Compound  Space group  Functional  Density of states N(E) averaged over approximately E$_F$ ± 0.2 eV [states/eV per atom]  avg. Fermi velocity v$_F$ [10⁵ m/s]  Spin polarization near E$_F$ [%]  Maximum local spin moment [μ_B]
tetragonal RbCrSe$_2$  I$\bar{4}$m2, no. 119  WC  0.479  3.093  100  3.227